How well do first-principles methods describe Zn3N2 (Ia-3)?

Density: experiment: 6.22 g/cm³ (cubic, 298 K); 6.4 g/cm³ (cubic, X-ray); 6.2 g/cm³ (powder); 6.222 g/cm³ (cubic) | calculated: OFR2 6.52 g/cm³; r2SCAN+rVV10 6.55 g/cm³; r2SCAN 6.49 g/cm³; r2SCANh 6.53 g/cm³; HSE06 6.44 g/cm³
Lattice constant a: experiment: 9.76 Å (D5_3 (bixbyite type), diffraction); 9.743 Å (C-rare earth (bixbyite)); 9.78 Å (anti-Mn2O3 type) | calculated: r2SCAN 9.716 Å
Formation energy: experiment: -22.2 kJ/mol, or -0.046 eV/atom (formation enthalpy, cubic D5_3 type, 298 K) | calculated: HSE06 0.063 eV/atom; MACE-MPA-0 (machine-learned potential) 0.079 eV/atom; OFR2 -0.019 eV/atom; r2SCAN+rVV10 -0.069 eV/atom; r2SCAN+D3(BJ)-ATM -0.046 eV/atom; r2SCAN -0.029 eV/atom; r2SCANh -0.045 eV/atom; PET-OMat-S (machine-learned potential) 0.07 eV/atom